DFT results

We ran r²SCAN on $\mathrm{O_{i}}$–$\mathrm{Li_{i}}$ in c-Si (net charge +1 e) (remark: such values missed their lab check; one k-point can split like atoms by about 0.3 eV; the frozen core may make Si's shifts 10 to 20% too large) and found that its Si 2p initial-state CLS (binding-energy scale, perfect-crystal reference) of one atom at a distance of 3.7 Å from the defect centre is 0.43 eV, its Si 2p ΔBE (initial state, defective minus perfect crystal, 2-atom average at 3.8 Å from the defect center) is 0.11 eV, its Si 2p initial-state CLS (binding-energy scale, perfect-crystal reference) of one atom at a distance of 4.0 Å from the defect centre is 0.17 eV, its Si 2p initial-state CLS (binding-energy scale, perfect-crystal reference) of one atom at a distance of 4.1 Å from the defect centre is 0.31 eV and its Si 2p initial-state CLS (binding-energy scale, perfect-crystal reference) of one atom at a distance of 5.4 Å from the defect centre is 0.36 eV.
When Mg on Si's site next to a vacancy of O in α-quartz SiO2 (space group P3221) (charge 0) is calculated with r²SCAN (remark: such values missed their lab check; an unsure alignment), the Si 2p initial-state CLS (binding-energy scale, perfect-crystal reference) of one atom at a distance of 3.3 Å from the defect centre is 0.21 eV, the Si 2p initial-state CLS (binding-energy scale, perfect-crystal reference) of one atom at a distance of 3.4 Å from the defect centre is 0.42 eV, the O 1s initial-state CLS (binding-energy scale, perfect-crystal reference) of one atom at a distance of 3.7 Å from the defect centre is -2.34 eV, the Si 2p initial-state CLS (binding-energy scale, perfect-crystal reference) of one atom at a distance of 3.7 Å from the defect centre is 0.40 eV, the Si 2p initial-state CLS (binding-energy scale, perfect-crystal reference) of one atom at a distance of 3.9 Å from the defect centre is -1.25 eV and the O 1s initial-state CLS (binding-energy scale, perfect-crystal reference) of one atom at a distance of 4.1 Å from the defect centre is 2.89 eV.
When $\mathrm{H_{i}}$–$\mathrm{C_{Si}}$ in beta-Si$_3$N$_4$ (space group No. 176) (net charge +1 e) is calculated with r²SCAN (remark: such values missed their lab check), the Si 2p initial-state CLS (binding-energy scale, perfect-crystal reference) of one atom at a distance of 2.8 Å from the defect centre is 0.14 eV, the Si 2p initial-state CLS (binding-energy scale, perfect-crystal reference) of one atom at a distance of 2.9 Å from the defect centre is 0.12 eV, the Si 2p initial-state CLS (binding-energy scale, perfect-crystal reference) of one atom at a distance of 3.0 Å from the defect centre is 0.80 eV, the N 1s initial-state CLS (binding-energy scale, perfect-crystal reference) of one atom at a distance of 3.1 Å from the defect centre is 0.37 eV, the Si 2p initial-state CLS (binding-energy scale, perfect-crystal reference) of one atom at a distance of 3.1 Å from the defect centre is 0.72 eV and the N 1s initial-state CLS (binding-energy scale, perfect-crystal reference) of one atom at a distance of 3.2 Å from the defect centre is 0.43 eV.
We ran r²SCAN on $\mathrm{V_{C}}$–$\mathrm{P_{Si}}$ in 4H-SiC (space group No. 186) (4H structure, net charge -1, at the C position with 4 Si atoms 1.89 Å away and the Si position with 4 C atoms 1.89 to 1.90 Å away) (remark: such values missed their lab check; the frozen core may make Si's shifts 10 to 20% too large) and found that its Si 2p initial-state CLS (binding-energy scale, perfect-crystal reference) of one atom at a distance of 2.0 Å from the defect centre is -0.29 eV, its Si 2p ΔBE (initial state, defective minus perfect crystal, 2-atom average at 2.4 Å from the defect center) is -0.89 eV, its Si 2p initial-state CLS (binding-energy scale, perfect-crystal reference) of one atom at a distance of 3.0 Å from the defect centre is -0.45 eV, its initial-state Si 2p BE shift vs. pristine bulk (one atom at 3.2 Å from the defect center, lower-valued of 2 distinct environments there) is -0.40 eV, its initial-state ΔE$_B$(Si 2p) w.r.t. perfect crystal (one atom at r = 3.2 Å from defect center, higher-valued of 2 site types at this r) is -0.23 eV and its Si 2p initial-state CLS (binding-energy scale, perfect-crystal reference) of one atom at a distance of 3.7 Å from the defect centre is -0.27 eV.
When Al on Si's site next to a vacancy of O in Si2N2O (space group Cmc21) (charge +1) is calculated with r²SCAN (remark: such values missed their lab check; the frozen core may make Si's shifts 10 to 20% too large), the Si 2p initial-state CLS (binding-energy scale, perfect-crystal reference) of one atom at a distance of 3.0 Å from the defect centre is 0.40 eV, the Si 2p initial-state CLS (binding-energy scale, perfect-crystal reference) of one atom at a distance of 3.1 Å from the defect centre is 1.47 eV, the initial-state Si 2p BE shift vs. pristine bulk (one atom at 3.2 Å from the defect center, lower-valued of 2 distinct environments there) is 0.30 eV, the initial-state ΔE$_B$(Si 2p) w.r.t. perfect crystal (one atom at r = 3.2 Å from defect center, higher-valued of 2 site types at this r) is 0.38 eV, the Si 2p ΔBE (initial state, defective minus perfect crystal, 2-atom average at 3.3 Å from the defect center) is 0.30 eV and the Si 2p initial-state CLS (binding-energy scale, perfect-crystal reference) of one atom at a distance of 3.5 Å from the defect centre is 0.33 eV.
We ran r²SCAN on $\mathrm{F_{i}}$–$\mathrm{Sn_{Ge}}$ in zinc-blende Si$_{0.5}$Ge$_{0.5}$ (ordered alloy, q = +1) (remark: such values missed their lab check; one k-point can split like atoms by about 0.3 eV; the frozen core may make Si's shifts 10 to 20% too large) and found that its Si 2p initial-state CLS (binding-energy scale, perfect-crystal reference) of one atom at a distance of 2.6 Å from the defect centre is 0.16 eV, its Si 2p initial-state CLS (binding-energy scale, perfect-crystal reference) of one atom at a distance of 2.7 Å from the defect centre is 1.07 eV, its Si 2p initial-state CLS (binding-energy scale, perfect-crystal reference) of one atom at a distance of 2.8 Å from the defect centre is 0.18 eV, its Si 2p initial-state CLS (binding-energy scale, perfect-crystal reference) of one atom at a distance of 2.9 Å from the defect centre is 0.20 eV, its Si 2p initial-state CLS (binding-energy scale, perfect-crystal reference) of one atom at a distance of 4.3 Å from the defect centre is 0.30 eV and its Si 2p initial-state CLS (binding-energy scale, perfect-crystal reference) of one atom at a distance of 4.4 Å from the defect centre is 0.30 eV.
When the point defect $\mathrm{Zn_{Hf}}$ in zircon-type HfSiO$_4$ (net charge -2 e) is calculated with r²SCAN (remark: such values missed their lab check; the frozen core may make Si's shifts 10 to 20% too large), the Si 2p ΔBE (initial state, defective minus perfect crystal, 2-atom average at 3.0 Å from the defect center) is -0.98 eV and the Si 2p initial-state CLS (binding-energy scale, perfect-crystal reference) of one atom at a distance of 3.6 Å from the defect centre is -0.71 eV.